Simulation summary

1. Y2CrNiGe4 (space group Amm2): vdW-DF2 (remark: not the ground state) electronic DOS in a window of about ±0.2 eV centered on the Fermi energy 0.611 states/eV per atom, spin polarization near E_F -26.09 %, maximum local spin moment 2.773 μB
2. ZnIrBr6 (space group R-3): GGA-PBEsol electronic DOS in a window of about ±0.2 eV centered on the Fermi energy 0.629 states/eV per atom
3. Pt₃Zn₄ (space group R3̄m, no. 166): HISS electronic DOS in a window of about ±0.2 eV centered on the Fermi energy 0.307 states/eV per atom
4. RuNiCu (space group Imm2, no. 44), +2.4% axial strain in the [010] direction: optB88-vdW electronic DOS in a window of about ±0.2 eV centered on the Fermi energy 1.622 states/eV per atom, Fermi velocity averaged over the Fermi surface 1.978 10⁵ m/s, energy relative to the unstrained structure 2.567 meV per atom, uniaxial normal stress (compression negative) 2.426 GPa
5. FeIr₂Ga₃ (space group P4/mmm, no. 123): r²SCAN electronic DOS in a window of about ±0.2 eV centered on the Fermi energy 0.250 states/eV per atom, Hill shear modulus 105.9 GPa, E_Hill 275.9 GPa, stiffness matrix element C11 377.0 GPa, stiffness matrix element C12 157.2 GPa, stiffness matrix element C13 164.4 GPa
6. GaSb₂Se (space group R3m, no. 160), shear strain of +5.4% between the [0001] and [112̄0] directions: GAM electronic DOS in a window of about ±0.2 eV centered on the Fermi energy 0.394 states/eV per atom, Fermi velocity averaged over the Fermi surface 5.516 10⁵ m/s
7. Hf₂S₃Te (space group P3m1, no. 156): r²SCAN+rVV10 electronic DOS in a window of about ±0.2 eV centered on the Fermi energy 0.202 states/eV per atom
8. V2CrMo (space group P4/mmm): MS-B86bl electronic DOS in a window of about ±0.2 eV centered on the Fermi energy 0.845 states/eV per atom, Fermi velocity averaged over the Fermi surface 5.155 10⁵ m/s
9. Pd₄GeSi (space group P4/mmm, no. 123): LDA electronic DOS in a window of about ±0.2 eV centered on the Fermi energy 0.334 states/eV per atom
10. LuAg5 (space group C2/m): HISS+SOC electronic DOS in a window of about ±0.2 eV centered on the Fermi energy 0.328 states/eV per atom
11. SrMgNi₂Si₂ (space group P3̄m1, no. 164): r²SCAN electronic DOS in a window of about ±0.2 eV centered on the Fermi energy 0.428 states/eV per atom
12. Zr₂VMnGe₂ (space group P4̄m2, no. 115): r²SCAN (remark: doubtful) electronic DOS in a window of about ±0.2 eV centered on the Fermi energy 0.395 states/eV per atom, spin polarization near E_F -6.82 %, Hill shear modulus 75.38 GPa, E_Hill 188.5 GPa, stiffness matrix element C11 182.8 GPa, stiffness matrix element C12 121.3 GPa
13. TaFe₆Al (space group P4/mmm, no. 123): GGA-PBEsol electronic DOS in a window of about ±0.2 eV centered on the Fermi energy 0.811 states/eV per atom, spin polarization near E_F -47.86 %, maximum local spin moment 2.068 μB, E_MCA (positive: easy axis, negative: easy plane) 0.050 meV per atom, uniaxial magnetocrystalline anisotropy constant K_u (positive for easy axis) 0.673 MJ/m³, orbital magnetic moment μ_L of the most magnetic species 0.073 μB
14. Hf₃Mo₂C₂N₃ (space group R3m, no. 160), 7.5 GPa: r²SCAN+SOC electronic DOS in a window of about ±0.2 eV centered on the Fermi energy 0.360 states/eV per atom
15. Pd₅SnTe₂ (space group I4/mmm, no. 139), (001) plane strained biaxially by +2%: LDA electronic DOS in a window of about ±0.2 eV centered on the Fermi energy 0.474 states/eV per atom
16. AgHgAl₂O₄ (space group P6̄m2, no. 187), fixed AgAuAl₂O₄ cell: HSE06 electronic DOS in a window of about ±0.2 eV centered on the Fermi energy 0.181 states/eV per atom